Crystal, Case, Theory, Remark, Result
clean W(110), "bis(ethylcyclopentadienyl)ruthenium adsorbed on a full inhibitor layer of butanethiol (bound by BuSH → C4H9S* + ½ H2; 6.1 per nm²), 1.48 nm² cell, gas at 10 Pa", transition-state theory on r2SCAN+rVV10, not checked against measurements; with estimated vibrations, "base-10 logarithm of the equilibrium fractional coverage of the intact adsorbate at 250 °C, without reactions -10.8"
"Si0.5Ge0.5(100)-(2×1), with one H on each dimer atom", "reaction Ge-H* + MoCl5 → Ge-MoCl4* + HCl, 1.22 nm² cell", HSE06-D3(BJ)//r2SCAN+rVV10, r2SCAN+rVV10 missed its lab check on barriers; one random arrangement of the alloy, "activation energy from the adsorbed state 0.49 eV; transition-state level, with the zero of energy at the separated reactants -0.59 eV"
clean Ru(0001), "reaction TaCl5 → TaCl4* + Cl* at a full inhibitor layer of (dimethylamino)trimethylsilane (bound by SiMe3(NMe2) → SiC5H14N* + ½ H2; 1.9 per nm²), less one molecule per cell,, 1.57 nm² cell", rev-vdW-DF2//r2SCAN+rVV10, not checked against measurements, "ΔE, separated reactants → adsorbed products -3.69 eV"
bare Cu(111), "reaction HfCp(OMe)3 → Hf(OMe)3* + C5H5* (HfCp(OMe)3 = (cyclopentadienyl)trimethoxohafnium) at a full inhibitor layer of butanethiol (bound by BuSH → C4H9S* + ½ H2; 6.1 per nm²), 1.48 nm² cell, gas at 10 Pa", transition-state theory on rev-vdW-DF2//r2SCAN+rVV10, "not checked against measurements; a structure isn't fully relaxed; a surface atom is drawn up, over an unknown barrier; from a constrained structure, not a true saddle; its electronic state is in doubt; the final products' energy is unknown; with estimated vibrations", "log10 of net reaction events per site per second at 150 °C, disregarding competing reactions -48.7; log10 of net reaction events per site per second at 250 °C, disregarding competing reactions -40.1; log10 of net reaction events per site per second at 350 °C, disregarding competing reactions -34.2"